DFT results

| Formula | Space group | System | Method | Remark | Result |
|---|---|---|---|---|---|
| Ag2MgSnS4 | P-42m | Ag vacancy, in the growth that favours it most | r2SCAN with HSE06 band edges | further charges may be stable | formation energy ΔE_f with the Fermi level at the center of the bandgap 0.70 eV |
| HfFe₆Ga₆ | Immm | (0 1 0) facet, terminated by HfGa₄ over Ga and, on the other side, terminated by Ga over 6 Fe | DFT-r2SCAN | - | average surface energy of the two slab faces 1.74 J m-2; directionally averaged mean tensile surface stress f 2.5 N/m |